DFT results

Compound; Symmetry; Method; Calculated Eg (direct) [eV]; Calculated band-gap energy (incl. SOC) [eV]; Calculated minimum direct band gap with spin-orbit coupling [eV]
C16H12FIO2S; #2; HSE06; 4.23; 4.22; 4.22